DFT results

Ga$_{4}$Zn$_{3}$CuY$_{2}$ [#115] was studied in r2SCAN, where its CIELAB lightness equals 80, its CIELAB red-green coordinate a* equals -1, its colour coordinate b* equals 2 and its CIELAB chroma equals 2.
Within r2SCAN, CuRh$_{2}$Ba [#166] is found to have a CIELAB lightness of 79, a CIELAB red-green coordinate a* of -3, a colour coordinate b* of 0.00 and a CIELAB chroma of 3.
Ta$_{4}$CS$_{5}$ [#12] was studied in r2SCAN, where its CIELAB lightness equals 74, its CIELAB red-green coordinate a* equals -1, its colour coordinate b* equals 2 and its CIELAB chroma equals 2.
ZnPd$_{4}$Ca$_{2}$Si$_{3}$ [#115] was studied in r2SCAN, where its CIELAB lightness equals 84, its CIELAB red-green coordinate a* equals 3, its colour coordinate b* equals 7 and its CIELAB chroma equals 7.